DFT results

Calculations on Sr₂Ag₃Al₄Sn (P-4m2) with r²SCAN yield a V/N of 22.6 Å3/atom.
Calculations on Ba₇La (Fm-3m) with r²SCAN yield a volume dependence of the magnetic moment, ∂ln m/∂ln V of -0.12 and a B of 9.5 GPa.
Calculations on Ba₄YMo₃O₁₂ (Immm) with r2SCAN+U yield a hydrostatic pressure coefficient of the energy gap of -17.4 meV/GPa, a theoretical V(dE_g/dV) of 2.74 eV, a volume dependence of the magnetic moment, ∂ln m/∂ln V of 0.43 and a B of 157 GPa.
Calculations on Ba3GaGe3 (Imm2) with r²SCAN yield a DOS(EF) of 0.38 per eV per atom.
Calculations on AgCo₅S₈ (F-43m) with r²SCAN yield a volume dependence of the magnetic moment, ∂ln m/∂ln V of 1.47 and a B of 110 GPa.
Calculations on Y₃FeZn (C2/m) with r²SCAN yield a magnetic moment of 0.13 μB per atom.
With r²SCAN, we obtain for Ti₂PdN (R3m) a real relative permittivity (n² − k²) at 633 nm of -2.6 and an optical dielectric constant (imaginary part, 633 nm) of 24.
With r²SCAN, we obtain for YScTeO₆ (P-31c) an in-plane electron effective mass m*ab of 1.6 m₀ and a c-axis electron effective mass of 1.3 m₀.